Calculated properties

Task: estimate the r²SCAN result for Al on Hf's site next to a vacancy of O in monoclinic HfO2 (space group P21/c) (charge -1, on the O site with 4 Hf at 2.14 to 2.25 Å) (remark: such values missed their lab check).
Answer: initial-state EB(defective) − EB(pristine) for O 1s, averaged over 2 atoms 3.4 Å from the defect center -0.04 eV and O 1s initial-state CLS (binding-energy scale, perfect-crystal reference) of one atom at a distance of 4.2 Å from the defect centre -0.22 eV

Q: What does r²SCAN give for a vacancy of Si next to interstitial H in α-quartz SiO2 (space group P3221) (charge -1) (remark: such values missed their lab check)?
A: The O 1s initial-state CLS (binding-energy scale, perfect-crystal reference) of one atom at a distance of 1.3 Å from the defect centre is -2.25 eV, the O 1s initial-state CLS (binding-energy scale, perfect-crystal reference) of one atom at a distance of 1.4 Å from the defect centre is -3.35 eV, the initial-state ΔEB(O 1s), defective minus perfect crystal, for a single atom 2.2 Å from the defect centre (lower signed value of 2 site types there) is 0.74 eV, the initial-state chemical shift of the oxygen 1s binding energy, referenced to the perfect lattice, for the atom with the higher value of 2 distinct kinds lying 2.2 Å from the centre of the defect is 0.80 eV, the O 1s initial-state CLS (binding-energy scale, perfect-crystal reference) of one atom at a distance of 3.3 Å from the defect centre is -0.58 eV and the initial-state O 1s core-level binding energy shift relative to pristine bulk for an atom 3.4 Å from the defect center (3rd highest value among 3 inequivalent site types at that distance) is -1.00 eV.

Q: What does r²SCAN give for Cl on O's site next to Ge on Al's site in α-Al2O3 (space group R-3c) (charge 0) (remark: such values missed their lab check)?
A: The initial-state ΔEB(O 1s), defective minus perfect crystal, for a single atom 2.2 Å from the defect centre (lower signed value of 2 site types there) is -0.67 eV, the initial-state chemical shift of the oxygen 1s binding energy, referenced to the perfect lattice, for the atom with the higher value of 2 distinct kinds lying 2.2 Å from the centre of the defect is -0.36 eV, the initial-state ΔEB(O 1s), defective minus perfect crystal, for a single atom 2.3 Å from the defect centre (lower signed value of 2 site types there) is -0.46 eV, the initial-state chemical shift of the oxygen 1s binding energy, referenced to the perfect lattice, for the atom with the higher value of 2 distinct kinds lying 2.3 Å from the centre of the defect is -0.37 eV, the O 1s initial-state CLS (binding-energy scale, perfect-crystal reference) of one atom at a distance of 2.8 Å from the defect centre is 0.05 eV and the O 1s initial-state CLS (binding-energy scale, perfect-crystal reference) of one atom at a distance of 3.0 Å from the defect centre is -0.26 eV.